1. Ba₂O₆ScTi (Fm-3m, No. 225), with the lattice vectors of Ba₂ScSnO₆: HSE06 DOS within ~0.2 eV of EF 0.521 states/eV per atom
2. Al₅AsP₂Sb₂ (I-4m2, No. 119): mBEEF calculated direct gap Eg,dir 1.321 eV
3. PdSbSr (Cmcm, No. 63): PET-OMAD-S (machine-learned potential) volume 26.6 Å^3/atom
4. BeCd₂MgSe₄ (P-42m, No. 111): GGA-PBEsol bulk modulus B 56 GPa
5. Ca₄Pt (Pm-3m, No. 221): HISS volume 37.4 Å^3/atom
6. ZnSiAs2 (R3m): LDA volume 21.3 Å^3/atom
7. AuBiO₆Sr₂ (C2/m, No. 12), +1.6% biaxial strain parallel to (010), zero out-of-plane strain: MACE-MPA-0+D3(BJ) (machine-learned potential) total energy per atom referenced to zero strain 4.721 meV/atom, average in-plane stress (tensile positive) 2.978 GPa
8. LaLuP₂ (P4/mmm, No. 123): HSE12s lowest Γ-point phonon frequency excluding acoustic modes (imaginary reported as negative) 85.48 cm^-1
9. BiCl₄Sc₃Se₄ (Cm, No. 8): mBEEF (remark: doubtful: it includes the strain energy of another functional's geometry) mixing energy relative to BiSeCl and ScSeCl in the P63mc structure -9.522 meV/atom
10. Cu₆In₃Nb₂Ta (Cmmm, No. 65): GGA-PBEsol bulk modulus B 142 GPa
11. Cs2K2Mg4Bi3Sb (I4mm): GGA-PBEsol E_form -0.53 eV per atom
12. Hg₃S₅Se₃Zn₅ (P3m1, No. 156), biaxially strained by +1.2% in the (0001) plane: Stillinger-Weber (force field) volume 23.0 Å^3/atom